Calculated properties

Compound  Symmetry  Case  Method  Remark  Result
CH3CH2NHCH3(ads) → CH3NHCH2CH2(ads) + H(ads) on NiSi(111) with mixed Ni/Si termination  -  -  optB88-vdW//rev-vdW-DF2  the same calculation in rev-vdW-DF2 missed its lab check  forward barrier Ea,fwd, referenced to the adsorbed reactant 1.48 eV; saddle-point energy with respect to the gaseous reactant -0.11 eV
Mg + Ga system (two neutral atoms in free space)  -  lowest state found, referenced to the free atoms  scalar-relativistic PBE0  not checked against measurements  pair interaction energy at an interatomic distance of 0.2 Å 7111.2 eV; pair interaction energy at an interatomic distance of 0.25 Å 4516.3 eV; pair interaction energy at an interatomic distance of 0.3 Å 2954.4 eV; pair interaction energy at an interatomic distance of 0.35 Å 2002.8 eV; pair interaction energy at an interatomic distance of 0.4 Å 1399.2 eV; pair interaction energy at an interatomic distance of 0.45 Å 1004.7 eV
wurtzite AlN doped with 16.7% Sc on the cation sites  -  fully relaxed Al40Sc8N48 supercell, one special quasi-random structure  r2SCAN+rVV10  -  theoretical density 3.338 g/cm3; effective polar phonon frequency perpendicular to c 644 1/cm; c-axis effective polar phonon wavenumber 553 1/cm
fully passivated Si(100)-2×1 with one OH on each dimer atom along one side of the row and one H on each along the other  -  band of the twist of CH2 bonded to C and N (the higher in wavenumber of 2 such; 2 modes per cell) at the reacting site after the step O-H* + Hf(NEtMe)4 → O-Hf(NEtMe)3* + HNEtMe, 1.2 nm² supercell  DFT (PBEsol)  the product may have lower forms  intensity-weighted band center in the harmonic approximation 1283 1/cm
O vacancy in the vicinity of the a-Al2O3/a-ZrO2 interface  -  3.1 Å from interface 2 in a-ZrO2, coordinated by 2 Zr  hybrid DFT (HSE06)  one site in one model; not converged with the cell's size; a lower structure may be missing; this method missed its lab check  Hubbard U of the defect level, U_eff, with q = +1 as the middle charge state 0.49 eV
Ta  Im-3m  O trapped at a vacancy, vacancies in equilibrium, under 1 bar each of H2O and H2, if no compound forms  r2SCAN+rVV10 on rescaled r2SCAN geometries  not checked against measurements  log₁₀ solubility of O (O/host atomic ratio) at 100 °C -5.4; log₁₀ solubility of O (O/host atomic ratio) at 400 °C -3.6; log₁₀ solubility of O (O/host atomic ratio) at 800 °C -2.6
first transition state in the aqueous cleavage of the Si-O bond of SiF3-OSi(OH)3 (a cluster model of SiO2) by two HF  -  3 further explicit waters, etchant at 1 mol/L, its parts already together, associative path; at this point: Si-F forms and H transfer  B3LYP-D4/C-PCM  -  silicon–oxygen separation along the bond to the leaving group 1.592 angstrom; absolute value of the imaginary frequency 109 1/cm; forming Si–F bond distance 2.329 angstrom; angle between the forming bond and the leaving-group bond 82 °
lone Cu adatom at a square-microfaceted A step on Rh(111)  -  -  transition-state theory on PBEsol  the same calculation in r2SCAN+rVV10 missed its lab check on barriers; the prefactor is assumed, and may be tenfold off  single-path rate of adatom descent at the step via atomic exchange at 25 °C 0.0036 s⁻¹; single-path rate of adatom descent at the step via atomic exchange at 100 °C 3.3 s⁻¹; single-path rate of adatom descent at the step via atomic exchange at 250 °C 7900 s⁻¹; single-path rate of adatom descent at the step via atomic exchange at 400 °C 590000 s⁻¹
cuprite (red copper oxide)  -  Mg_Cu, energetically preferred configuration in each charge state  DFT (r2SCAN)  not checked against measurements  (+/0) charge transition level above the VBM 0.59 eV; dε(+1/0)/dP, referenced to the VBM 10 meV/GPa; pressure coefficient of the energy separation from the (+1/0) level up to the CBM 8 meV/GPa
a regular Si-N bond near the interface of nitrided SiO2 on 4H-SiC(11-20)  -  0.8 Å into the 4H-SiC from interface 1, total charge 0, reaction: among the atoms of Si-N + H2O, a step that breaks Si-O and O-H and forms Si-O, Si-O and N-H  RPBE  one path at one site in one model; not checked against measurements  IS energy referenced to the separated reactants, neutral site and gas-phase H2O 0.81 eV; energy change from the isolated neutral site and gaseous H2O to the final state 1.44 eV
elemental ruthenium (Ru)  P63/mmc  Cd_Ru  DFT (r2SCAN)  -  defect relaxation volume (216-site supercell) 5.2 Å3; nearest defect atom–Ru distance 2.72 angstrom; Bader charge on the Cd point-defect atom 0.26 e
4H-carborundum  P63mc  V_C–Mg_Si complex, 4H polytype, charge -1, spin 1/2, on the hexagonal site of C and the quasi-cubic site of Si, about Cs symmetry, nucleus: Si with 4 C at 1.88 to 1.89 Å, 6.26 Å from the atom with the most spin, mean of 2 alike  r2SCAN on HSE06 geometries  -  N↑ − N↓ in the atom's Voronoi cell 0.010 electrons
columbium carbide (NbC)  Fm-3m  aluminum diffusing by the vacancy mechanism, occupying the Nb lattice site, associated with a missing Nb atom  optB86b-vdW on r2SCAN geometries  not checked against measurements; activation energies built on it missed their lab check  barrier to long-range 3D migration 4.71 eV; highest transition-state energy among the impurity hops, referenced to the ground-state impurity–vacancy complex 2.06 eV
dissociative attachment (e + Ni(OAc) → OAc⁻ + Ni, gas phase)  -  -  B2GP-PLYP-D3(BJ)//ωB97X-D3(BJ)  not checked against measurements  Eth (thermochemical, 0 K) 0.80 eV
C on Sb's site in free-standing monolayer antimonene (buckled honeycomb)  -  -  hybrid DFT (HSE06)  such sites, shapes and spins missed their lab check  net magnetic moment from spin at q = -1 0.0 μ_B; d_min(C–Sb) in charge state -1 2.12 angstrom; net Bader charge of C in the -1 charge state -1.41 e
O⁻ + SeO(OH)2⁺ ion-pair channel of gas-phase SeO2(OH)2 under electron impact  -  -  r2SCAN-D4//ωB97X-D3(BJ)  not checked against measurements  Eth (thermochemical, 0 K) 11.51 eV